Computed values

We ran r2SCAN+rVV10 on the reaction Co(C5H5)(CO)* + H2 → CoH(CO)* + CpH on amorphous Si3N4 with 4.3 NH2 and 4.3 NH per nm², carrying the product of CoCp(CO)2 → Co(C5H5)(CO)* + CO (surface cell area 1.16 nm²) (remark: one patch of a glass that a learned potential made; the precursor's own reaction is doubtful; the reference surface relaxed to a lower form; the slab has a lower form) and found that its Bader partial charge on the reacting Co atom in the transition-state structure is 0.84 e.